crystal & space group & method & a-axis lattice constant [Å] & lattice constant c [Å] & calculated density [g cm⁻³] & average nearest-neighbour interatomic distance [Å] & minimum interatomic distance [Å] \\
\hline
Ba₂PdGe & No. 160 & DFT-r2SCAN & 4.533 & 26.80 & 4.739 & 2.978 & 2.617 \\